Simulation summary

Si3 Sn1 (Cmcm), biaxial ε∥ = -3%, (001) plane
functional: LDA
density of electronic states g(E) within roughly 0.2 eV on either side of the Fermi level: 0.084 states/eV per atom
elastic strain energy: 19.69 meV/atom
mean in-plane stress σ∥ (positive = tensile): -4.788 GPa

xenotime-type GdAsO4, applied [110]–[001] shear of +1.12%
functional: PBEsol
magnetization M: 1.17 Bohr magnetons per atom

Nb1 Pd2 Pt1 (P4/mmm)
functional: MACE-MPA-0 (machine-learned potential)
E_f: -0.38 eV per atom

Pb2 S3 Se1 Sn2 (R-3m)
functional: HISS+SOC
remark: doubtful: the gap is so narrow that the bands may be crossed or inverted
calculated electronic band gap: 0.09 eV

Cu7 Ge1 (Fm-3m), applied [110]–[001] shear of +0.75%
functional: r2SCAN
average nearest-neighbour interatomic distance: 2.554 Å
minimum first-shell coordination distance d_min of Ge: 2.554 Å
maximum distance from Ge to its first-shell neighbors: 2.567 Å

Ag1 As1 Li2 S4 (I-42m)
functional: HISS+SOC
calculated minimum direct energy gap: 3.472 eV

Al2 Lu1 Si2 (P-3m1)
functional: HSE06
density of electronic states g(E) within roughly 0.2 eV on either side of the Fermi level: 0.256 states/eV per atom

S2 Se1 Y2 (C2/m)
functional: PBEsol
bulk elastic modulus: 49 GPa

Al1 Cd4 Zn2 (I4/mmm)
functional: revTPSS
remark: doubtful: it includes the strain energy of another functional's geometry
E_f: 0.18 eV per atom

C4 Co1 Hg1 N4 S1 Se3 (P1)
functional: HSE06
magnetization M: 0.21 Bohr magnetons per atom

Au3 Ge1 Sr2 (R-3m)
functional: r2SCAN
C33: 101.7 GPa
C44: 22.50 GPa
Poisson's ratio (Hill): 0.346
longitudinal sound velocity vl (polycrystalline): 3.180 km/s
transverse sound velocity vt of the polycrystalline aggregate: 1.543 km/s
elastic-constant Debye temperature TD: 182.4 K

As2 Be1 K2 Rb2 (R-3m)
functional: PET-MAD-S 1.6 (machine-learned potential)
C44: 2.89 GPa
maximum zone-centre phonon frequency ω_max of the modelled cell: 794.5 cm^-1
Poisson's ratio (Hill): 0.341
longitudinal sound velocity vl (polycrystalline): 3.060 km/s
transverse sound velocity vt of the polycrystalline aggregate: 1.504 km/s
elastic-constant Debye temperature TD: 151.9 K

S2 Sc1 Y1 (P4/mmm)
functional: PBEsol
average volume per atom: 18.9 Å³/atom

K2AgIrH6 (P-3m1)
functional: MACE-MPA-0 (machine-learned potential)
average volume per atom: 15.6 Å³/atom

Al4InNPAs3 (Cm)
functional: TASK
CBM effective mass: 0.24 m0

Cs1 I6 Li4 Rb1 (C2/m)
functional: SOGGA
CBM effective mass: 0.31 m0

Sc2 Se3 Te1 (P1), biaxial ε∥ = -4.5%, (010) plane
functional: r2SCAN
a: 6.436 Å
b-axis length: 7.014 Å
lattice parameter c: 7.257 Å
density: 5.077 g cm⁻³
average nearest-neighbour interatomic distance: 2.607 Å
minimum first-shell coordination distance d_min of Se: 2.376 Å

Heusler TiCo2Al (Fm-3m)
functional: LDA
average volume per atom: 11.6 Å³/atom

zinc-blende CdS (F-43m), +0.5% uniaxial strain along [001]
functional: r2SCAN
density: 4.709 g cm⁻³
average nearest-neighbour interatomic distance: 2.548 Å
minimum first-shell coordination distance d_min of Cd: 2.548 Å
maximum distance from Cd to its first-shell neighbors: 2.548 Å
mean ε_trans: -0.218 %
experiment: unstrained CdS (cubic, F-43m): density = 4.82 g/cm³

RbSc2F7 (Cmmm)
functional: MS0
remark: doubtful
directionally averaged hole effective mass (harmonic mean): 4.835 m0

Rb2InBiI6 (R-3), -1.2% biaxial strain in the (11-20) plane
functional: HSE06
calculated minimum direct energy gap: 1.073 eV

Al2 Ga1 P2 Sb1 (I-4m2), biaxial ε∥ = +3%, (001) plane
functional: r2SCAN
a: 4.147 Å
lattice parameter c: 16.65 Å
density: 3.564 g cm⁻³
average nearest-neighbour interatomic distance: 2.464 Å
minimum first-shell coordination distance d_min of P: 2.431 Å
maximum distance from P to its first-shell neighbors: 2.440 Å

Mg4 S1 Se3 (Pm-3m), at a pressure of 12 GPa
functional: LDA (VWN)
calculated minimum direct energy gap: 2.003 eV

Cu1 Ga1 Pt1 (P6_3/mmc)
functional: PBEsol
average volume per atom: 13.5 Å³/atom

As1 Cd1 Ge2 Mg1 P3 (P1), +4.5% [010] uniaxial strain
functional: r2SCAN
a: 5.739 Å
b-axis length: 6.096 Å
lattice parameter c: 6.729 Å
density: 4.027 g cm⁻³
average nearest-neighbour interatomic distance: 2.410 Å
minimum first-shell coordination distance d_min of As: 2.442 Å

Hf2 Rh1 Zr1 (P4/mmm), -1.6% [110] uniaxial strain
functional: PBEsol
calculated electronic band gap: 0.00 eV

Au2 Nb3 (I4/mmm), under biaxial strain of +2.4% in the (001) plane, other dimensions fixed
functional: MACE-MPA-0 (machine-learned potential)
remark: without LO-TO splitting
top zone-centre optical mode: 173 cm^-1

Mo1 Si2 V3 (Fmm2), with the lattice vectors of Ta3MoSi2
functional: PBEsol+DMFT
calculated electronic band gap: 0.00 eV

La2 Mg1 O6 Si1 (I4/m), under biaxial strain of +2.4% in the (001) plane, other dimensions fixed
functional: PBEsol
calculated electronic band gap: 3.60 eV

Co1 Mn2 Sn1 (F-43m), biaxial ε∥ = -1%, (111) plane
functional: r2SCAN
density of electronic states g(E) within roughly 0.2 eV on either side of the Fermi level: 0.288 states/eV per atom
average band velocity magnitude at EF: 6.222 10⁵ m/s
elastic strain energy: 2.404 meV/atom
mean in-plane stress σ∥ (positive = tensile): -2.588 GPa

VInO3 (R-3)
functional: PBEsol+DMFT
largest persistent d-electron local moment in the paramagnet: 1.946 Bohr magnetons
largest instantaneous d-shell moment m_inst: 2.141 Bohr magnetons

Ag1 Al2 Ru3 Ti2 (I-4m2)
functional: PBEsol+DMFT
largest persistent d-electron local moment in the paramagnet: 0.094 Bohr magnetons
largest instantaneous d-shell moment m_inst: 1.547 Bohr magnetons
quasiparticle mass renormalisation: 1.119